{"compound": "tetragonal OsLaGe3", "space_group": "I4mm", "method": "DFT-PBEsol", "remark": "without LO-TO splitting", "highest phonon wavenumber at q = 0 (without LO–TO splitting) [cm^-1]": 274}